HfCu2Al in P6_3/mmc
functional: r2SCAN+SOC
density of states within about 0.2 eV of the Fermi level: 0.307 states/eV per atom

PdNi5(10-10) in P-62m, slab thickness = 3.8 Å
functional: HSE
density of states within about 0.2 eV of the Fermi level: 0.254 states/eV per atom
spin polarisation near the Fermi level: -9.13 %
largest spin moment on one atom: 1.062 μB

orthorhombic dichromium boride(010), slab thickness = 3.6 Å
functional: r2SCAN+rVV10
remark: doubtful: it includes the strain energy of another functional's geometry
surface energy: 3.89 J/m²

YFeRuAsP in C2
functional: r²SCAN
density: 7.463 g/cm³
mean distance to the nearest neighbour: 2.442 Å
mean distance from Ru to its 4 nearest neighbours: 2.318 Å
mean distance from Fe to its 4 nearest neighbours: 2.319 Å